Calculations on SnTiSe in P3m1 (using the TiSnS cell parameters) with DFT-r2SCAN yield an electronic density of states near the Fermi level (within about 0.2 eV) of 0.477 states/eV per atom and a mean Fermi speed of 4.725 10⁵ m/s.
Calculations on Sr2TiZrO6 in P4/mmm (on the lattice of Sr2HfZrO6) with r²SCAN+rVV10 yield a calculated E$_g$ (direct) of 2.407 eV.